Simulation summary

Formula; Symmetry; Method; Result
AlB2O4(OH); P21/c, #14; r²SCAN; formation energy per atom -2.5 eV atom⁻¹
VNi2Bi; P63/mmc; r²SCAN; "G-modulus 35 GPa; Young's modulus E 97 GPa"